According to PBEsol, a 6-atom tantalum nucleus on the clean MgO(100) surface (most stable structure located, not reacted with the substrate) (remark: the same calculation in r2SCAN+rVV10 missed its lab check; the program warned about an electronic state) has an energy cost of splitting off one atom as an isolated adatom of 4.75 eV.
At the r2SCAN level, an unsupported (110) film with a thickness of 0.67 nm, made of W (Im3̄m) (3 layers of atoms, upper face decorated with ordered chlorine adatoms (7 nm⁻²), J ∥ [11̄1̄], T = 300 K, decomposed by projected weight in spheres around the atoms) (remark: the adsorbed atoms are so close that they probably repel and overlap) shows a ballistic conductance fraction on the Cl adatoms of 3.1 %, a proportion of the total ballistic conductance G_bal in atomic plane 1, counting from the top of 35.3 %, a proportion of the total ballistic conductance G_bal in atomic plane 2, counting from the top of 19.6 % and a proportion of the total ballistic conductance G_bal in atomic plane 3, counting from the top of 41.9 %.
At the r2SCAN level, interstitial O in wurtzite ZnO (P63mc) (charge +1, C1 symmetry, local vibrational mode: the only one, mainly a stretch of O-O) shows a KE(defect O)/KE(mode) of 0.49, a modal KE fraction (O neighbor, 1.36 Å from defect O) of 0.49 and an angle of the mode eigenvector to the crystallographic c axis at the defect's oxygen atom of 56 °.
According to HSE06, F replacing N neighboring P replacing N in wurtzite GaN (P6₃mc) (ground-state configuration in each charge state) (remark: not checked against measurements) has a relaxation volume in charge state 0 of 19.8 Å3, a slope of the defect formation energy versus biaxial strain in the (001) plane (tensile positive) for charge state 0 of -299 meV/%, a strain sensitivity of the defect formation energy under [100] uniaxial tensile stress, signed minimum over orientations (q = 0) of -169 meV/% and a strain derivative of the defect formation energy for uniaxial stress along [100] (tensile strain positive), charge state 0, maximum over defect orientations of 5 meV/%.
At the CCSD(T)//ωB97X-D3(BJ) level, electron-impact cracking of MgCl(NH₂) gas to MgCl⁺ + NH₂ + 2e⁻ (remark: not checked against measurements) shows a thermodynamic threshold (T = 0 K) of 11.29 eV.
At the r2SCAN+rVV10 with HSE06 band edges level, Ba replacing W in 2H-WS₂ (remark: not converged with the cell's size; a charge may not be stable) shows an E(+/0) - E_VBM of 0.04 eV and an E_CBM - E(+/0) of 1.54 eV.
At the r2SCAN ΔSCF on r2SCAN+rVV10 geometries level, a C atom (bonded to 3 H and Al; one of 2 alike) of intact adsorbed AlMe3 on Mo(110)-(2×1) with 0.5 ML of O in threefold hollow sites (adsorption density 0.89 nm⁻²) (remark: not checked against measurements; at best metastable, as a reacted form is lower) shows a vacuum-referenced C 1s BE shift (adsorbate-free substrate's work function added) from the vapor-phase AlMe3 value for C with bonds to 3 H and Al of -1.34 eV, an initial-state part of the C 1s shift (relative to C bonded to 3 H and Al in gaseous AlMe3, after adding the adsorbate-free surface's work function) of 0.20 eV and a final-state (screening) part of the C 1s shift (relative to C bonded to 3 H and Al in gaseous AlMe3, after adding the adsorbate-free surface's work function) of -1.54 eV.
According to HSE06 on r2SCAN geometries, In-doped Ge (Fd-3m, 8.1×10²⁰ cm⁻³, 1.85 at.% substitutional In) (neutral dopants in a periodic supercell, undoped r2SCAN lattice parameters, without SOC, CBM taken at L) (remark: this method missed its lab check; the band edge that is followed isn't the host's outermost in this method) has a computed bandgap shift of the undoped host with the same number of holes and a uniform compensating background of -0.022 eV.
According to transition-state theory on rev-vdW-DF2//r2SCAN+rVV10, MoO2Cl2 adsorbed on bare C54-TiSi2(001) (1.57 nm² cell, gas at 10 Pa) (remark: not checked against measurements; the slab has a lower form) has a log10 of the equilibrium site occupancy (fraction of sites) by the intact molecule at 250 °C, neglecting reactions of 0.0.
According to r2SCAN, Re replacing Ga in InGaZnO₄ (P2/m) (Ga and Zn ordered in rows, charge +4, atom: In with 6 O at 2.12 to 2.53 Å, 3.8 Å from the defect) has a ground-state Bader charge of In of 1.94 e and a Δq_Bader(In) relative to the pristine bulk of 0.00 e.
According to r2SCAN-D4//ωB97X-D3(BJ), the gas-phase dissociative ionization e⁻ + CuH(dmap) → Cu(dmap) + H⁺ + 2 e⁻ (dmap: 1-dimethylamino-2-propoxo) (remark: not checked against measurements) has a thermodynamic threshold (T = 0 K) of 16.29 eV.
According to transition-state theory on optB88-vdW//r2SCAN+rVV10, tetrakis(dimethylamido)hafnium adsorbed on a full inhibitor layer of chlorotrimethylsilane (bound by SiMe3Cl → SiC3H8Cl* + ½ H2; 1.9 per nm²), less one molecule per cell, on bare ruthenium(0001) (1.57 nm² supercell, gas pressure 10 Pa) (remark: not checked against measurements; the inhibitors move aside, over an unknown barrier; the reference layer relaxed to a lower form; with estimated vibrations) has a log10 of the equilibrium site occupancy (fraction of sites) by the intact molecule at 250 °C, neglecting reactions of -2.2.
According to ωB97M-V//ωB97X-D3(BJ), the formation of the Sn(SiH₃)⁺/SiH₃⁻ ion pair in electron collisions with free Sn(SiH₃)₂ molecules (remark: not checked against measurements) has a thermodynamic threshold (T = 0 K) of 7.89 eV.
At the rev-vdW-DF2 level, c-CH₂CH₂CH₂CH₂CH on CoSi(100) with mixed Co/Si termination (remark: this method missed its lab check) shows a formation energy ΔE_f with respect to gaseous CH₄ and H₂ of 3.18 eV.
According to harmonic transition-state theory on optB88-vdW//rev-vdW-DF2, the reaction Al(CH3)3* + RhF6* → Al(CH3)3F* + RhF5* on Rh(111) (remark: the same calculation in rev-vdW-DF2 missed its lab check on barriers; a bond is so stretched that an adsorbate may be little more than its pieces; a pose with a barely broken bond is lower; only an estimate, as no saddle converged; further bonds break past the saddle) has a log10(k_rev/s⁻¹) at 300 °C, per site at unit coverages of -0.4.
According to transition-state theory on HSE06-D3(BJ)//r2SCAN+rVV10, the etch step (*Si)2(*SiCl)Si• + CH3F(g) → (*Si)2(*SiCl)SiF + CH3(g) (the dangling bond taking F from CH3F) on Cl-terminated Si(100)-(2×1) (one Cl per dimer atom) (periodic slab with a lateral area of 1.18 nm²) (remark: this method missed its lab check on barriers; its electronic state is in doubt; semilocal DFT tends to lower or remove radicals' barriers) has a log10 of the forward rate per vacant site (s⁻¹) from the gas at a reactant partial pressure of 1 Torr and 25 °C of -6.1, a log10 of the forward rate per vacant site (s⁻¹) from the gas at a reactant partial pressure of 1 Torr and 250 °C of -2.0, a log10 of the forward rate per vacant site (s⁻¹) from the gas at a reactant partial pressure of 1 Torr and 600 °C of 0.5, a log10 of the elementary-step rate constant in s⁻¹ from the adsorbed state at T = 25 °C of 0.2 and a log10 of the elementary-step rate constant in s⁻¹ from the adsorbed state at T = 250 °C of 5.3.
According to ωB97M-V without VV10//ωB97X-D3(BJ), gaseous WCp(CO)(NO) (name: carbonyl(cyclopentadienyl)(nitrosyl)tungsten) (remark: a ground state's spin is unsure) has a permanent dipole moment of 4.86 D.
At the r2SCAN+rVV10 level, a 6-atom iridium nucleus on the clean RuO₂(110) surface (most stable structure located, not reacted with the substrate) (remark: this method missed its lab check; rests on an intact structure that is metastable against reacting with the surface; the slab's magnetism may be an artefact) shows an energy released per atom when isolated adatoms aggregate into the cluster (positive if exothermic) of 1.87 eV, an energy cost of splitting off one atom as an isolated adatom of 2.06 eV and a binding energy relative to separate adsorbed clusters of 4 and 2 atoms (positive if bound) of 3.06 eV.
At the HISS level, an O vacancy in amorphous In2O3 (180-atom sample no. 5, Fermi level at the conduction band minimum, against ½O2) (remark: a learned potential made the glass; not checked against measurements) shows an E_form,min + E_mig (long-range), charge +2 of 2.86 eV.
According to HSE06 ΔSCF on r2SCAN+rVV10 geometries, a surface Zn atom (bonded to 4 S; 2.0 Å below the surface's top heavy atom; one of 6 alike) of zinc-blende ZnS(110), with one H2S for each top Zn, a third of them split into SH and H (remark: its lab check passed, but had no case like this; the surface is metastable, as it has a lower form; its calibration, in a metal, may not carry over) has a binding energy E_b of the zinc 2p3/2 level with respect to the vacuum level on a scale anchored to one measured peak of 1026.70 eV.
At the ωB97M-V/SMD//B3LYP-D4 level, the second reaction intermediate for Si–N bond cleavage by H₃PO₄ in the silicon nitride cluster model Si(NH₂)₂F-NHSiH₃ in aqueous solution (2 further explicit waters, etchant at 1 mol/L, associative path; at this point: adduct) shows a bond order (Wiberg) of the Si–N linkage to the departing fragment of 0.82, an IAO atomic charge at the Si centre of 1.85 e, a leaving-nitrogen IAO charge of -1.19 e and a Wiberg bond index of the newly formed Si–O bond of 0.66.
At the rev-vdW-DF2 level, an ordered monolayer of the thiol C12H26S (R-SH → RS* + H*, R = dodecyl, H* on a surface anion) on bare rutile SnO2(110) (remark: this kind of calculation missed its lab check; sensitive to the slab's thickness; at one density or more, the slab's gap closes, so charge may pass between its sides) shows a surface coverage that minimizes the energy per molecule (out of 2.33, 3.11 and 4.66) of 2.33 molecules/nm².
At the rev-vdW-DF2 level, NH₃ on Si-terminated CoSi₂(111) shows a ΔZPVE on adsorption of 0.11 eV, a Bader charge on the adsorbate (net) of 0.02 e, an adsorbate-induced work function change, one adsorbate per 1.12 nm² of -1.06 eV and a wavenumber of the stiffest harmonic adsorbate mode of 3398 cm-1.
At the G0W0 from r2SCAN + r2SCAN relaxation energies level, Ce replacing Zr in baddeleyite (ZrO₂) (remark: less sure for a partly filled d or f shell; the host's gap may be too narrow; not converged with the cell's size; not checked against measurements) shows an E(0/-) - E_VBM of 3.65 eV.
According to r2SCAN+rVV10, a single Mo atom on free-standing graphene with a divacancy, 4 rim atoms replaced by N and O in turn (at its final position after adsorption) (remark: the spin state depends on the k-mesh) has a Hirshfeld moment on Mo of 3.23 μ_B and a total spin magnetic moment of 3.99 μ_B.
According to ωB97M-V/SMD//B3LYP-D4 with no outer waters, [Ga(H₂P₂O₇)(H₂O)₄]⁺ in aqueous solution (octahedral, singlet, ligand bound by 2 phosphoryl O, protonated at phosphoryl O ×2; ligand, in any protonation state: pyrophosphate) has a highest occupied molecular orbital (HOMO) energy of -11.085 eV, a LUMO eigenvalue (state may have diffuse character) of 0.283 eV, a continuum-model energy of solvation of -545.6 kJ mol⁻¹ and a dipole moment about the center of mass of 28.50 D.
At the ωB97M-V/C-PCM//B3LYP-D4 level, Ga–P bond cleavage in Ga(OH)₂(H₂O)-PH₂ (a cluster model of GaP) by HF in aqueous solution (2 added explicit waters, c(etchant) = 1 mol/L, via initial addition of the new group to the metal) (remark: this method missed its lab check; the change with temperature is unreliable; the metal has fewer neighbors than in many solids, so may react far more easily than its film; the metal may hold too few waters; ωB97M-V's barriers on metals are below measured ones) shows a log10 of the Eyring rate constant per bond (s⁻¹) at 80 °C and 1 M etchant of 2.7.
At the one-shot HSE06 on r2SCAN+rVV10 orbitals and geometries level, a polar o-phase (Pca21) Hf₀.₅Zr₀.₅O₂ (001) film with 6 layers of metal ions and vacuum on both sides (polar axis c, Hf and Zr in alternate planes, in-plane lattice relaxed, with areas as cut, with 1 × (OH⁻ added on the positive face and H⁺ added on the negative face) per 26 Å² cell) (remark: not checked against measurements; sensitive to the arrangement of H; the k-mesh can miss a band edge) shows an electron affinity from the bulk CBM at the positive polar surface of 1.73 eV and an electron affinity (EA) based on the bulk conduction band edge, on the face with negative polarisation charge of 1.54 eV.
According to DLPNO-CCSD(T)/CBS//B3LYP-D4 plus ωB97M-V/SMD solvation with no outer waters, the ligand exchange reaction [TiO(H₂O)₅]²⁺ + C₂H₅NO₂ → [TiO(C₂H₅NO₂)(H₂O)₄]²⁺ + H₂O in water (ligand, in any protonation state: glycinate) (remark: not checked against measurements, and ωB97M-V/SMD's mean absolute error on binding constants is 8.1 log units) has a log K value for the reaction at 25 °C of 3.9.
According to r2SCAN, an O atom (bonded to 2 Ga and 1 Zn; 2.69 Å from the defect) at an O vacancy holding one H (charge -1; as H on metal; the missing O was bonded to 1 In and 3 Ga; nearest metals Ga at 1.8 Å, Ga at 2.2 Å, In at 2.2 Å, Ga at 2.4 Å and Ga at 3.0 Å) in amorphous indium gallium zinc oxide with an atomic ratio of In:Ga:Zn = 1:3:2 (remark: not checked against measurements; a learned potential made the glass; metals trap two of the electrons, and in HSE06 such forms are almost never as stable as charge +1; includes a lasting rearrangement of the glass; without the cell's charged background, about 0.2 eV higher per unit of positive charge; with the core hole its sign may differ) has an O 1s XPS binding energy shift (initial-state approximation) referenced to the mean of all O sites in the defect-free film of 0.35 eV and an O 1s BE shift (initial state only, same atom, defective minus pristine) of -0.29 eV.
At the PBEsol on r2SCAN+rVV10 geometries level, a P4mm BaTiO₃(001) ferroelectric capacitor with VO₂-terminated SrVO₃(001) top and bottom electrodes in short circuit (17 cation layers, BaO-terminated, cubic perovskite SrVO₃ strained to match the film, abrupt interfaces, single domain) (remark: the same calculation in HSE06 missed its lab check; carriers spilled into the film in r2SCAN+rVV10, so barriers and fields reflect a pinned band edge, not the interface) shows a Schottky barrier for electrons Φ_Bn (P away from the contact) of 0.37 eV, an electron barrier Φ_e at the interface with positive bound polarization charge of -0.17 eV, a p-type SBH (polarization away from the interface) of 1.44 eV and a hole injection barrier at the electrode to which the polarization points of 1.98 eV.
According to PBEsol, Mg-substituted rutile TiO₂ (8-f.u. supercell, 1 Mg_Ti, 1 oxygen vacancy) (lowest-energy configuration found, (101) film coherently strained to RuO₂, space group P1, ideal rutile axes) (remark: the same calculation in r2SCAN+rVV10 missed its lab check; for one orientation of the dopants; the cell is polar, so this may be a frozen ferroelectric's response; r2SCAN+rVV10 missed a lab check of how strain shifts anatase's soft mode; undoped rutile TiO2 comes out much too soft) has a wavenumber of the soft transverse optical phonon polarised along a of 83 cm-1, a soft-mode frequency along the b axis of 83 cm-1, a soft-mode frequency ω_s in the c direction of 95 cm-1, a soft-mode dielectric strength normalised to the sum over all polar phonons (E ∥ a) of 0.14, a fractional soft-mode contribution to ε_ion along b of 0.12 and a soft-mode share of the c-axis lattice permittivity of 0.21.